Calculated properties

Within r2SCAN, the Cu_Ti substitutional defect at the Σ5 (210)[001] STGB in B1-type TiN (solute swapped for a Ti atom 0.5 Å from the plane of the boundary, one per 0.80 nm² of boundary area) (remark: not checked against measurements) is found to have a solute segregation energy, referenced to a substitutional site in bulk TiN (negative values favour segregation) of -0.51 eV.